We ran DFT (PBEsol) on Ca5LuGe3 (Imm2) and found that its shear modulus is 26 GPa and its Young's modulus of elasticity is 64 GPa.
We ran RPBE on LaRuSi2 (Cmcm) (compare: structure) and found that its RPBE equilibrium volume is 19.63 Å³/atom and its RPBE formation energy is -0.798 eV per atom.
When gold(I) iodide (AuI) (Cmcm) is calculated with HSE06+D3, the calculated minimum direct band gap is 3.33 eV, the calculated Eg (with SOC) is 2.88 eV, the crystallographic density Dx is 8.58 g/cm³ and the decomposition energy (negative if stable) is 58 meV per atom. As measured, AuI (P42/ncm) has a density of 8.25 g/cm³ (293 K, pycnometry).
We ran r2SCAN meta-GGA on Ta3Ru5 (Pbam) and found that its crystallographic density Dx is 14.29 g/cm³, its decomposition energy (negative if stable) is -47 meV per atom, its E_coh is 7.32 eV per atom and its DOS at EF is 0.34 per eV per atom.
We ran r2SCAN meta-GGA on Pt6InSb (Fm-3m) and found that its ΔHf is -0.32 eV per atom.
We ran r2SCAN meta-GGA on Ti12Ta8PdPt2Au9C16 (P-3m1) and found that its bulk modulus B is 212 GPa.
When CsBaRu2Ir2As4 (P-4m2) is calculated with r2SCAN meta-GGA, the E_surf for the lowest-energy termination of the most easily formed face is 0.33 J/m^2.
When LaGd3 (P63/mmc) is calculated with r2SCAN+rVV10, the crystallographic density Dx is 7.33 g/cm³, the decomposition energy (negative if stable) is 20 meV per atom, the E_coh is 4.26 eV per atom and the DOS at EF is 0.66 per eV per atom.